Calculated properties

According to DFT (PBEsol), Cs2AlBr5 (P4/mmm) (remark: doubtful) has a m$_h$* (harmonic average over directions) of 1.134 m_0.